Compound	Space group	System	Functional	Remark	Surface energy per unit area [J/m^2]
Ru5Ni	Pmn21	(100) surface, 5.4-Å-thick slab	GGA-PBE	-	3.04
Al6AsP2Sb3	Cm	(010) surface, 12.4 Å film	GGA-PBE	doubtful: it includes the strain energy of another functional's geometry	0.57
niobium diphosphide	C2/m	(100) surface, 11.6-Å-thick slab	GGA-PBE	doubtful: it includes the strain energy of another functional's geometry	2.17
NaBaP	P-62m	(10-10) surface, 20.4-Å-thick slab	GGA-PBEsol	-	0.63
zinc-blende CuCl	F-43m	(110) surface, 16.9 Å film	PET-OMat-S (machine-learned potential)	-	-0.21
cubic silver(I) oxide	Pn-3m	(111) surface, 10.9-Å-thick slab	GGA-PBEsol	-	0.59
AlBN2	Cm	(010) surface, 6.7-Å-thick slab	PET-OMat-S (machine-learned potential)	-	1.95
ordered Hf0.5Ti0.5O2	P-421m	(100) surface, 9.3-Å-thick slab	GGA-PBE	doubtful: it includes the strain energy of another functional's geometry	0.85